With one-shot HSE06 on r2SCAN+rVV10 orbitals and geometries, we obtain for an unsupported (001) nanosheet of 6 cation layers taken from the Pbcn polymorph of SnO2 (isostructural with α-PbO2) (indexed on a 4.7 × 5.7 × 5.2 Å cell, 2×1 cell, with 3 HF taken up on each face per 54 Å² cell) (remark: not checked against measurements; sensitive to the arrangement of H; the k-mesh can miss a band edge) an ionisation energy (mean of both faces) of 9.18 eV, an electron affinity (mean of both faces) of 6.38 eV and a calculated band gap (counting any surface states) of 2.80 eV. Calculations on the elementary step W(CH3)6* → W(CH3)5* + CH3* on the Si-terminated tetragonal WSi2(112) slab bearing 6.4 Cl per nm² (1.24 nm² cell) with harmonic transition-state theory on r2SCAN+rVV10//rev-vdW-DF2 (remark: the same calculation in rev-vdW-DF2 missed its lab check on clean surfaces' barriers; the layer has a lower arrangement that the search missed; the surface itself rearranges; the layer rearranges into a higher form than its reference, and a lower one may exist; may include a further rebuilding of the surface; any barrier to entering the layer is left out; no saddle, as the path falls straight to the products; may be too fast, as any rise to the separated fragments isn't counted; further bonds break past the saddle) yield a log10 of the reaction probability per collision from the gas (300 °C, if the layer doesn't block it) of -1.1.